Simulation summary

Crystal, Symmetry, measured, Theory, Remark, Result
Mo6PtCu, Pm-3, -, GGA-PBEsol, -, bulk resistivity at room temperature 36.4 micro-ohm cm
Mg2Zn3O5, I4/mmm, "Zn0.6Mg0.4O (alloy, wurtzite, P63mc): optical gap 4.35 eV (film, 298 K, approximate, excitonic absorption edge, barrier layers, optical transmittance)", AM05, -, theoretical E_g 1.56 eV
ZnPt2Si2, C2/m, -, HSE, -, average volume per atom 16.0 A^3/atom
Sc2ZnAl, P4/mmm, -, HSE, without LO-TO splitting, top zone-centre optical mode 278 cm-1